Computed values

| Formula | Symmetry | Case | Functional | Ionization potential [eV] | experimental value |
|---|---|---|---|---|---|
| Ag5Cl3Br2 | Immm | (100) surface, 5.9 Å film | DFT-LDA | 5.65 | - |
| SiC | C2/m | (100) surface, 19.9 Å film | DFT (PBEsol) | 4.05 | SiC (phase not stated): ionisation energy 6.46 eV (p-type; sum of electron affinity and band gap) |
| InGa2P3 | No. 44 | (010) facet, 17.7 Å thick film | r2SCAN meta-GGA | 5.53 | - |
| CaHfO2F2 | No. 160 | (11-20) facet, 3.7 Å thick film | DFT-LDA | 6.52 | - |
| InGaZnO4 | No. 160 | (11-20) facet, 6.6 Å thick film | vdW-DF2 | 6.63 | - |
| CdHgZn3S5 | R3m | (11-20) surface, 3.9 Å film | HSE06 hybrid DFT | 6.61 | - |
| LiZnP | - | (110)-oriented slab, ≈8 Å thick, Li → Cu substitution at the outermost Li sites | r2SCAN meta-GGA | 4.67 | - |
| Pb2SnSe3 | No. 71 | (100) facet, 4.3 Å thick film | DFT (PBEsol) | 4.76 | - |